DFT results

| Crystal | Space group | System | Method | Result |
|---|---|---|---|---|
| In3Zn10Au14Li | P1, No. 1 | temperature: 600 | PET-MAD, by classical dynamics | mean CLTE, 300 K to 600 K (MD, universal potential) 33.6 ppm/°C |
| VAcO4 | I4_1/amd, No. 141 | - | DD-RSH-CAM with spin-orbit coupling | theoretical excess of the smallest direct bandgap over the fundamental bandgap at the DD-RSH-CAM level 0.14 eV |
| InScTe3 | Pnma, No. 62 | interstitial H atom | the study of a defect (r2SCAN, against HSE06's band edges) | defect formation energy at mid-gap under the most favorable growth conditions 1.86 eV |
| Ni16Pt16Ge6Si24BAs | P1 | - | DFT-r2SCAN | ΔE_f -0.51 eV per atom |